DFT results

triclinic Al12 Mn7 (P-1) / DFT (r2SCAN) / average net Bader charge per Mn atom -1.21 e / average net Bader charge per Al atom 0.71 e
triclinic C8H9NO2S (P-1) / r2SCAN+rVV10 / average net Bader charge per C atom 0.20 e / average net Bader charge per H atom 0.23 e / average net Bader charge per O atom -1.29 e / average net Bader charge per N atom -1.24 e / average net Bader charge per S atom 0.11 e
HfPt (Pnma) / DFT (r2SCAN) / average net Bader charge per Hf atom 1.84 e / average net Bader charge per Pt atom -1.84 e
rhombohedral Ag1 La1 S1 Se1 (R-3m) / r2SCAN+rVV10 / average net Bader charge per Ag atom 0.30 e / average net Bader charge per La atom 1.89 e / average net Bader charge per Se atom -0.96 e / average net Bader charge per S atom -1.23 e
defect chalcopyrite HgAl2S4 / DFT (r2SCAN) / average net Bader charge per Hg atom 0.62 e / average net Bader charge per Al atom 2.35 e / average net Bader charge per S atom -1.33 e
rhombohedral Sr3RhCmO6 (R-3c) / DFT (r2SCAN) / average net Bader charge per Sr atom 1.58 e / average net Bader charge per Rh atom 1.18 e / mean net atomic charge of curium from Bader analysis 1.91 e / average net Bader charge per O atom -1.31 e
orthorhombic Ag1 B1 Zr1 (Cmcm) / DFT (r2SCAN) / average net Bader charge per Zr atom 1.60 e / average net Bader charge per Ag atom -0.52 e / average net Bader charge per B atom -1.08 e
tetragonal Cu1 Ga1 La1 Rh1 Sn1 (P4/nmm) / DFT (r2SCAN) / average net Bader charge per La atom 1.58 e / average net Bader charge per Rh atom -1.17 e / average net Bader charge per Cu atom -0.42 e / average net Bader charge per Ga atom -0.18 e / average net Bader charge per Sn atom 0.20 e